| Formula | Symmetry | Case | Theory | Remark | Surface formation energy [J/m^2] | observed |
|---|---|---|---|---|---|---|
| layered hexagonal aluminium nitride (11-20) | P63/mmc | film 5.0 angstroms in thickness | PET-MAD-S 1.6 (machine-learned potential) | - | 2.28 | - |
| alpha-diplatinum silicide (100) | - | film 7.9 angstroms in thickness | PBEsol | - | 1.86 | - |
| hcp metallic rhodium (0001) | P63/mmc | film 10.8 angstroms in thickness | LDA | - | 2.64 | - |
| MnP-type palladium monosilicide (100) | - | film 11.1 angstroms in thickness | PET-OMAD-S (machine-learned potential) | - | 1.67 | - |
| Hf2TaNbC4 | P4/mmm | (110) surface, 9.1 Å film | RPBE | doubtful: it includes the strain energy of another functional's geometry | 1.38 | - |
| rhombohedral trinickel carbide (10-10) | - | film 5.2 angstroms in thickness | PBEsol | - | 2.47 | - |
| ordered Cd0.5Zn0.5O (11-20) | P3m1 | film 5.2 angstroms in thickness | PBE+D4 | doubtful: it includes the strain energy of another functional's geometry | 0.93 | - |
| LiOsO3 (lithium osmate) | R-3c | (11-20) slab, film 5.1 angstroms in thickness | MACE-MPA-0 (machine-learned potential) | - | 1.18 | - |
| TiNb2MoN4 (11-20) | P-6m2 | film 7.3 angstroms in thickness | PBEsol | doubtful: it includes the strain energy of another functional's geometry | 2.88 | - |
| Cu (copper) | - | (111) slab, film 12.6 angstroms in thickness | MEAM (force field) | - | 1.17 | Cu (Fm-3m): mean surface energy 1.67 J/m² (solid-vapour, used for boundary data at 1065 C) |
| NaTl-type LiZn (111) | - | film 7.0 angstroms in thickness | PBEsol | - | 0.92 | - |
| ordered Zr0.5Ti0.5O2 (001) | P21 | film 5.1 angstroms in thickness | r2SCAN | - | 2.45 | - |
| OsRuB4 (110) | Pmm2 | film 12.2 angstroms in thickness | PET-OMat-S (machine-learned potential) | - | 1.76 | - |
| NiSi2 (nickel disilicide) | I4/mcm | (100) slab, film 8.2 angstroms in thickness | PBEsol | - | 1.51 | - |
| ZrCuSi2 (100) | P4/nmm | film 3.7 angstroms in thickness | PBEsol | - | 1.92 | - |
| Ga2AlAs3 (010) | Imm2 | film 6.0 angstroms in thickness | PET-OMAD-S+D3(BJ) (machine-learned potential) | - | 0.93 | - |